Computed values

W₃TaB₄ (Pm), (210) slab
functional: r2SCAN meta-GGA
remark: on the TaWB2 side of (210), with the saddle 0.19 eV below the gas
r²SCAN barrier height Eb for dissociative chemisorption of gaseous NH₃: 0.00 eV

TiK₂N₂ (Ibam)
functional: r2SCAN meta-GGA
net magnetic moment μ: 0.0 Bohr magnetons per atom

Al₄NiFe₄Mn (R3m)
functional: r2SCAN meta-GGA
atomic volume: 12 A^3/atom

K8Hg2In5VTe16 (I-4m2)
functional: r2SCAN+rVV10
bulk modulus K: 22 GPa

GaInCs₂F₆ (R3), (3-1-21) slab
functional: r2SCAN+rVV10
specific surface energy: 0.4 J/m²

LiY2AgTe4 (P2/m)
functional: r2SCAN+rVV10
atomic volume: 28 A^3/atom

Ti2GeSi3 (Amm2), (113) surface
functional: r2SCAN meta-GGA
remark: on the second side of (113), next to Ti
r2SCAN activation energy for dissociation of adsorbed H₂: 0.43 eV
r²SCAN barrier height Eb for dissociative chemisorption of gaseous H₂: 0.02 eV
ETS(H₂ dissociation, r²SCAN): 0.02 eV

Ru₅Sr₆O₁₈ (R-3), (0001) slab
functional: r2SCAN meta-GGA
specific surface energy: 0.6 J/m²

HfSc₂O₅ (P-1)
functional: r2SCAN meta-GGA
high-frequency dielectric constant: 4.42
frequency of the softest optical mode at the Brillouin-zone center: 98 cm-1
highest phonon frequency at Γ with the non-analytical term correction: 754 cm-1

V₂Al₃Sm₃O₁₂ (Ia-3d)
functional: HSE06 hybrid DFT
remark: 4f levels left out
computed minimum direct band gap: 3.19 eV

Zn₃MgO₄ (Pmn2₁), (010) slab
functional: r2SCAN meta-GGA
remark: on (010), C next to Zn, H to O
r²SCAN barrier height Eb for dissociative chemisorption of gaseous CH₄: 0.68 eV
r2SCAN activation energy for dissociation of adsorbed CH₄: 0.86 eV
ETS(CH₄ dissociation, r²SCAN): 0.68 eV
r²SCAN co-adsorption energy of adjacent CH₄ fragments: -0.21 eV

Li2Co3Al4 (I4/mmm)
functional: r2SCAN meta-GGA
bulk modulus K: 64 GPa

HgBa₃Na₂Po₂Te₂ (R-3m)
functional: G0W0 with spin-orbit coupling
computed electronic band gap: 2.1 eV

Hf₄Sc₄Ge₇Se₂₁ (P3)
functional: r2SCAN+D4
atomic volume: 25 A^3/atom

rock-salt baria (Fm-3m), (100) slab
functional: the study of adsorption in HSE06+D4 (starting from r2SCAN's structures)
ΔE_F* (HSE06+D4): 0.58 eV

CuSe (P63mc), compare: structure
functional: PBEsol against the same structure relaxed again
PBEsol total energy minus that of the lower structure in the attempt's report: 40 meV atom⁻¹